Simulation summary

At the r2SCAN with spin–orbit coupling level, Li2Pd(OH)6 (P-3) shows a r2SCAN+SOC band gap of 2.45 eV. At the r2SCAN+rVV10 level, monoclinic HfI₂Cl₂ (P2/c) shows a formation energy from the elements of -1.59 eV/atom. At the r2SCAN level, Mo2Ni9Zn (P4/mmm) shows a mean Bader atomic volume of molybdenum of 12.8 Å^3, a mean Bader atomic volume of nickel of 11.2 Å^3 and a mean Bader atomic volume of zinc of 10.7 Å^3. At the r2SCAN+U level, monoclinic RbK₂GdCr₂O₈ (C2) shows a m*_DOS (electrons) of 7.5 m_0, a N_C (300 K) of 5.1e+20 cm^-3, a separation between the lowest conduction band and the next one of the same spin of 0.01 eV, an exchange splitting between the conduction band minima of the two spin channels of 0.79 eV, a hole effective mass m_p* of 5.8 m_0 and a hole DOS effective mass of 7.7 m_0. At the r2SCAN+rVV10 level, the 121Sb Mössbauer effect in trigonal CsK₂Sb₂Br₉ (P3̄m1) shows a Sb isomer shift relative to InSb of -8.69 mm/s, an antimony nuclear quadrupole coupling e²Qq of 1.71 mm/s, a V_zz(Sb) of -3.90 ×10²¹ V/m² and an asymmetry parameter of the electric field gradient at Sb of 0.00. At the r2SCAN+rVV10 level, trigonal Cs₂RbSb₂Cl₉ (P3̄m1) shows a splitting of the top two valence bands of 1.92 eV. At the r2SCAN level, the 121Sb Mössbauer effect in orthorhombic Ba₃Cr₂SbO₉ (Ama2) shows a Sb isomer shift relative to InSb of 8.61 mm/s, an antimony nuclear quadrupole coupling e²Qq of 0.57 mm/s, a V_zz(Sb) of -1.31 ×10²¹ V/m² and an asymmetry parameter of the electric field gradient at Sb of 0.80. At the r2SCAN level, BaLaPd2Zn2 (P-3m1) shows an average Bader charge of Ba of 1.23 e, an average Bader charge of La of 1.49 e, an average Bader charge of Pd of -1.15 e and an average Bader charge of Zn of -0.20 e. At the r2SCAN level, Ba3CaSn2 (Ibam) shows a bulk-to-shear modulus ratio of 1.65, a longitudinal acoustic velocity of 2.84 km s⁻¹, a v_t of 1.64 km s⁻¹, an average acoustic velocity of 1.82 km s⁻¹, a characteristic Debye temperature Θ of 155 K and a κ_L,min of 0.28 W/m·K. At the r2SCAN+rVV10 level, tetragonal ordered Mg₀.₂₅Zn₀.₇₅Te (I4̄2m) shows an average Bader charge of Mg of 1.60 e, an average Bader charge of Zn of 0.61 e and an average Bader charge of Te of -0.85 e. According to r2SCAN+rVV10 shifted to the HSE06 gap, RbTiSe3 (P-1) has a refractive index n for 589 nm light polarised nearly perpendicular to (010) of 2.55, a refractive index at 589 nm at 6° to the c axis of 3.22 and a refractive index at 589 nm in a direction 19° from the a axis of 4.53. Experimentally, NpI3 (Cmcm) has a density of 6.82 g/cm³ (orthorhombic). According to r2SCAN+rVV10, orthorhombic NpI₃ (neptunium iodide) (Cmcm) has a modulus of rigidity of 12.5 GPa, a modulus of elasticity of 31.3 GPa, a Poisson ratio (ν) of 0.25, a density of 6.79 g/cm3, a bulk modulus B of 18.8 GPa and a universal anisotropy factor A_U of 1.4. At the r2SCAN level, D03 Ni₃Sb shows a Re ε_r at 633 nm wavelength of -2.0 and an imaginary permittivity ε″ at 633 nm of 8.1. According to r2SCAN, RbK2TcO4 (I-42m) has an absolute value of the nuclear quadrupole coupling constant of potassium of 2.92 MHz, a highest K NQR frequency of 1.46 MHz, a V_zz(Tc) of 6.10 ×10²¹ V/m², an asymmetry parameter of the electric field gradient at Tc of 0.00, an absolute value of the nuclear quadrupole coupling constant of technetium of 19.0 MHz and a highest Tc NQR frequency of 3.17 MHz. According to r2SCAN, orthorhombic intermetallic BaEuAg₂ (Pmn2₁) has a N_5d(E_F) of Ba in states/(eV·Ba atom) of 0.85, a N_5d(E_F) of Eu in states/(eV·Eu atom) of 0.72, a N_4f(E_F) of Eu in states/(eV·Eu atom) of 0.21 and a N_4d(E_F) of Ag in states/(eV·Ag atom) of 0.026. At the r2SCAN+rVV10 level, triclinic C₉H₁₁N₃O₂ (P1̄) shows a volume of 8.7 Å³/atom. At the r2SCAN level, monoclinic ordered CaHf₀.₅Zr₀.₅As₂ (P2/m) shows a Re ε_r at 633 nm wavelength of 2.7 and an imaginary permittivity ε″ at 633 nm of 16. According to r2SCAN, cubic intermetallic ScNiPtIn (F4̄3m) has a Fermi-level density of states of 0.46 per eV per atom. According to r2SCAN, monoclinic K₄TcO₄ (potassium technetium oxide) (C2/m) has a shortest Tc–O distance of 1.89 angstrom and a shortest K–O distance of 2.64 angstrom. At the r2SCAN level, AgMnSnS4 (Imma) shows a magnetic moment of 0.00 μB per atom. At the r2SCAN level, Y2Cu (Pnma) shows an imaginary part of the interband dielectric function at 3 eV of 9.8 and an imaginary part of the interband dielectric function at 5 eV of 5.3. According to r2SCAN+U, YBi2NiO6 (R3) has a Ni 3d orbital occupancy per atom of 8.2, a centre of gravity of the occupied Ni 3d states with respect to the top of the valence band of -3.03 eV, an O 2p orbital occupancy per atom of 5.0 and a centre of gravity of the occupied O 2p states with respect to the top of the valence band of -2.87 eV. According to HSE06, monoclinic C₁₁H₂₀N₂O₂ (Pc) has a computed E_g of 6.02 eV. At the r2SCAN level, tetragonal ordered Mg₀.₅Zn₀.₅Zr₂ (P4/mmm) shows an absorption cross section per unit volume of a small sphere in water from 400 to 700 nm of 14 μm²/μm³ and an absorption cross section per unit volume of a small sphere in water from 700 to 1350 nm of 4.3 μm²/μm³.